Computed values

compound  space group  case  theory  lowest optical phonon frequency at Γ (imaginary shown as negative) [cm-1]
tetragonal Pt2 Sc1 Zn1  I4/mmm, tetragonal  -2.25% uniaxial strain along [100]  r2SCAN  101.5